Computed values

2H-barium nickel trioxide (No. 194), temperature: 600, bands: hse06, carriers: electrons, doping: 19 by strained cells' stresses (r2SCAN+U+rVV10) => longitudinal elastic constant c<sub>l</sub> (input to AMSET) 149 GPa
orthorhombic HgAs<sub>4</sub> (No. 19), temperature: 600, bands: hse06, carriers: electrons, doping: 19 by strained cells' stresses (r2SCAN) => longitudinal elastic constant c<sub>l</sub> (input to AMSET) 55 GPa
hexagonal zirconium(II) iodide (ZrI<sub>2</sub>) (No. 194), temperature: 600, bands: hse06, carriers: holes, doping: 19 by strained cells' stresses (r2SCAN+rVV10) => longitudinal elastic constant c<sub>l</sub> (input to AMSET) 58 GPa
kesterite-type ZnAg<sub>2</sub>GeS<sub>4</sub> by strained cells' stresses (r2SCAN) => longitudinal elastic constant c<sub>l</sub> (input to AMSET) 90 GPa
Ag2Sn2Ge3P6 (I-42m), temperature: 300, bands: hse06, carriers: holes, doping: 19 by strained cells' stresses (r2SCAN) => longitudinal elastic constant c<sub>l</sub> (input to AMSET) 98 GPa
monoclinic PdAg<sub>2</sub>O<sub>3</sub> (No. 12) by strained cells' stresses (r2SCAN) => longitudinal elastic constant c<sub>l</sub> (input to AMSET) 144 GPa
rhombohedral LiGe<sub>2</sub>SbTe<sub>4</sub> (No. 160), temperature: 600, bands: hse06, carriers: holes, doping: 19 by strained cells' stresses (r2SCAN+rVV10) => longitudinal elastic constant c<sub>l</sub> (input to AMSET) 66 GPa
FeSi-type RuSi (P213) by strained cells' stresses (r2SCAN) => longitudinal elastic constant c<sub>l</sub> (input to AMSET) 374 GPa
InGaO3 (R3c), temperature: 300, carriers: electrons, doping: 19 by r2SCAN meta-GGA => longitudinal elastic constant c<sub>l</sub> (input to AMSET) 296 GPa
orthorhombic Sb<sub>2</sub>TeSe<sub>2</sub> (No. 62), temperature: 600, carriers: electrons, doping: 19 by strained cells' stresses (r2SCAN+rVV10) => longitudinal elastic constant c<sub>l</sub> (input to AMSET) 34 GPa
In2GeS (Pna21), temperature: 900, bands: hse06, carriers: holes, doping: 19 by strained cells' stresses (r2SCAN) => longitudinal elastic constant c<sub>l</sub> (input to AMSET) 82 GPa
BaCeAs2 (Fd-3m), temperature: 600, bands: hse06, carriers: holes, doping: 19 by strained cells' stresses (r2SCAN+rVV10) => longitudinal elastic constant c<sub>l</sub> (input to AMSET) 101 GPa